According to DFT (LDA), NdIr2 (Fd-3m) has a total magnetic moment per atom of 1.0 μB per atom. As measured, it has a saturation moment per atom of 0.49 μB (cubic Laves).

At the DFT (r2SCAN) level, SrCa4CdSe6 (C2/m) (-3.6% biaxial strain in the (010) plane) shows a volume of 25 Å3/atom.